When TiTeSe (P3m1) is calculated with r2SCAN+rVV10, the formation energy is -1.1 eV/atom.
When Tl2HgSe2 (I4/mmm) is calculated with r2SCAN+rVV10, the formation energy is -0.2 eV/atom.
When CHB (P4/nmm) is calculated with r2SCAN+rVV10, the formation energy is 0.0 eV/atom.
When NbO2 (P21/c) is calculated with optB86b-vdW, the formation energy is -2.7 eV/atom. Experiment gives NbO2 (deformed rutile, I41/a) a formation enthalpy of -187.8 kcal/mol (298.15 K, third-law analysis of data at 1100-1300 K, equilibrium with Nb).